Computed values

| Compound | Symmetry | Case | Functional | Remark | Result |
|---|---|---|---|---|---|
| monoclinic PdPt₃Te₄ | No. 12 | - | SOGGA | - | volume 21.0 A^3/atom |
| Ag3Al | Cmmm | on the lattice of Zn3Al | HSE06 | doubtful: it relaxed to a cell whose proportions differ from the given one's by over 8% | density of electronic states g(E) within roughly 0.2 eV on either side of the Fermi level 0.205 states/eV per atom; average Fermi velocity 12.50 10⁵ m/s |
| triclinic Ag₂GaBTe₃Se | No. 1 | - | r²SCAN | - | formation energy -0.15 eV atom⁻¹ |
| tetragonal In₂AlBSb₄ | No. 111 | - | PET-MAD-S 1.6 (machine-learned potential) | - | formation energy 0.03 eV atom⁻¹ |